Simulation summary

formula  space group  case  theory  computed bandgap [eV]
Al2 As3 Ga1  Imm2  +3% biaxial strain in the (001) plane  r²SCAN+D4  1.4